{"formula": "monoclinic HfO2", "sg": "P21/c", "case": "S on O's site, charge +1, spin 1/2, on the O site with 3 Hf at a mean 2.08 Å, about C1 symmetry, nucleus: S with 2 O at 2.35 to 2.58 Å and 4 Hf at 2.43 to 2.89 Å, part of the defect and with the most spin", "xc": "HSE06", "remark": "this charge is never the stable one", "quadrupole coupling constant (QCC) eQV_zz/h for sulfur-33 [MHz]": -32.5, "electric field gradient asymmetry parameter": 0.16, "Voronoi atomic spin population ρ [electrons]": 0.548, "site-projected net spin of s character (PAW sphere) [electrons]": 0.014, "PAW-sphere p spin population of the atom [electrons]": 0.363, "atomic d spin population ρd (PAW sphere) [electrons]": 0.005}
{"formula": "Si (silicon)", "case": "Cl_i–S_Si pair, charge 0, spin 1/2, about Cs symmetry, nucleus: S with 2 Si at 2.18 Å, part of the defect, 3.28 Å from the atom with the most spin", "xc": "PBEsol on HSE06 geometries", "remark": "the sign means little, as η is near 1", "quadrupole coupling constant (QCC) eQV_zz/h for sulfur-33 [MHz]": -18.9}